First-principles data

Calculations on an O atom (neighbours Zn at 1.95 Å (which has 3 O), Zn at 1.95 Å (4 O), Zn at 2.09 Å (5 O), In at 2.10 Å (5 O); 2.7 Å from the defect) at an O vacancy holding two H (charge 0; as two H on metals; the missing O was bonded to 1 In, 1 Ga and 1 Zn; nearest metals Zn at 2.1 Å, In at 2.1 Å, Zn at 2.7 Å, Ga at 3.0 Å and Ga at 3.1 Å) in amorphous phase of InGaZnO4 (3 K/ps quench) with HSE06 ΔSCF on r²SCAN geometries (remark: not checked against measurements; a learned potential made the glass) yield a ΔBE(O 1s) relative to the O mean in the defect-free film of -0.63 eV.